Calculated properties

[r²SCAN] ZrN(10-10) surface [P6_3/mmc, hexagonal], film 11.0 angstroms in thickness: work function Φ = 4.00 eV [lab value: ZrN (Fm-3m): work function = 3.9 eV]
[HSEsol] hexagonal WSi2(11-20) surface [P6_222, hexagonal], film 7.6 angstroms in thickness: work function Φ = 4.75 eV [lab value: WSi2 (I4/mmm): work function = 4.7 eV (approximate mid-value of reported values)]
[WC] SnSi2CGe2(100) surface [I-4m2, tetragonal], film 5.5 angstroms in thickness: work function Φ = 4.80 eV
[PBEsol] MnP-type PdSi(100) surface, film 8.3 angstroms in thickness: work function Φ = 4.89 eV
[PBE] FeB-type TiSi [Pnma], (001) surface, 5.0 Å film: work function Φ = 4.30 eV
[vdW-DF-cx] LaPdGa3 [I-4m2], (100) surface, 8.5 Å film: work function Φ = 3.81 eV
[r²SCAN] NiGe, (001) film, about 12 Å thick: work function Φ = 4.54 eV
[PBEsol] CaMgSi, (11-20) slab, approximately 9 Å thick, indexed in the ordered unit cell, with Sc on the outermost Mg sites: work function Φ = 3.48 eV
[PBEsol] CaF2-type NiSi2(111) surface, film 9.3 angstroms in thickness: work function Φ = 4.52 eV [lab value: NiSi2 (Fm-3m): work function = 5.03 eV]
[r²SCAN+rVV10] CsCl-type BeNi(110) surface, film 9.1 angstroms in thickness: work function Φ = 5.27 eV
[PBEsol] TiPtNiAl3 [Amm2], (010) surface, 3.9 Å film: work function Φ = 4.29 eV
[PBE] LaCoAl4(001) surface [Pmma, orthorhombic], film 20.8 angstroms in thickness: work function Φ = 3.13 eV
[r²SCAN] Cr [Im-3m], (111) surface, 4.1 Å film: work function Φ = 3.96 eV [lab value: Cr (A2 (bcc), Im-3m): work function = 4.37 eV (photoelectric)]
[PBEsol] WO2, (110) slab, film thickness ~10 Å: work function Φ = 4.89 eV
[PBEsol] BeSiP2(11-20) surface [R3m, rhombohedral], film 9.0 angstroms in thickness (remark: doubtful): work function Φ = 5.31 eV
[LDA] TiCoSi(010) surface [Pnma, orthorhombic], film 7.3 angstroms in thickness: work function Φ = 4.49 eV
[PBE] ReTe2(110) surface [Pa-3, cubic], film 9.2 angstroms in thickness: work function Φ = 4.57 eV
[r²SCAN] Mo2CoS4(001) surface [C2/m, monoclinic], film 5.4 angstroms in thickness: work function Φ = 5.18 eV
[PBEsol] TaP(11-20) surface [P-6m2, hexagonal], film 11.5 angstroms in thickness: work function Φ = 4.22 eV
[PBE] TaN(10-10) surface [P-62m, hexagonal], film 15.1 angstroms in thickness: work function Φ = 3.86 eV [lab value: TaN (phase not stated): work function = 4.3 eV (film, approximate, gate metal)]
[PBE] Re3Ni(0001) surface [P6_3/mmc, hexagonal], film 4.4 angstroms in thickness: work function Φ = 5.12 eV
[PBEsol] Cu2PdSn(010) surface [P2_1/m, monoclinic], film 8.8 angstroms in thickness: work function Φ = 4.71 eV
[PBEsol] TiNiCu(110) surface [I4mm, tetragonal], film 8.9 angstroms in thickness: work function Φ = 4.58 eV
[PBEsol] PtNiAl2(110) surface [P4/mmm, tetragonal], film 10.5 angstroms in thickness: work function Φ = 4.85 eV